PET-OMAD-S (machine-learned potential) run on In5NAs4 in No. 160 finished: single-crystal elastic constant C44 = 21.62 GPa, ν_VRH = 0.323, calculated Vickers hardness (empirical relation) = 3.644 GPa, polycrystalline P-wave velocity = 3.999 km s⁻¹, isotropic aggregate V_S = 2.044 km s⁻¹, Debye temperature from elastic constants = 231.6 K
PBEsol run on LiIn2BiS2 in No. 119 finished: V/N = 26.6 A^3/atom
BEEF-vdW run on 1T-NbSe2 in P-3m1, at 2 GPa (remark: without LO-TO splitting) finished: ω_max(Γ) = 303 cm⁻¹
PET-OMat-S (machine-learned potential) run on Nb2WCN2 in Amm2, +1.5% shear strain between [010] and [001] (remark: without LO-TO splitting) finished: ω_max(Γ) = 635 cm⁻¹
r2SCAN run on CaCo2P2 in No. 139 finished: net magnetization = 0.28 μB/atom
rVV10 run on BSeCl in No. 38, -1% uniaxial strain along [010] finished: calculated direct gap E_g,dir = 1.762 eV
optPBE-vdW run on Sr2CN2F2 in No. 164, -1% uniaxial strain along [1-100] (remark: without LO-TO splitting) finished: ω_max(Γ) = 2075 cm⁻¹
PBEsol run on CsKPt3Se4 in No. 42 finished: K_0 = 18 GPa